We ran DFT (r2SCAN) on the (110) surface of Nb5Si4 [P41212] and found that its γ<sub>surf</sub> is 1.74 J m-2.

When CaAu<sub>4</sub>Al<sub>2</sub> [I4/mmm, tetragonal] is calculated with G0W0 from r2SCAN, the G0W0 quasiparticle lifetime of electrons 2 eV above the Fermi level is 11.7 fs, the electron IMFP at 2 eV (G0W0) is 9.0 nm, the electron IMFP at 5 eV (G0W0) is 1.5 nm, the quasihole lifetime at 2 eV from one-shot GW is 10.2 fs and the inelastic scattering length of holes at 2 eV in the G0W0 approximation is 8.5 nm.